{"formula": "O diffusion along the coincidence interface of Rh(111) with TiN(001)", "case": "matched at 16:11 surface cells, rotated by 4.3°, TiN strained by 2.4% and -0.8%", "xc": "DFT (PBEsol)", "remark": "the same calculation in r2SCAN missed its lab check; an idealized interface", "activation energy for migration of interstitial O along [-101] [eV]": 1.46, "activation energy for migration of interstitial O along [1-21] [eV]": 1.46}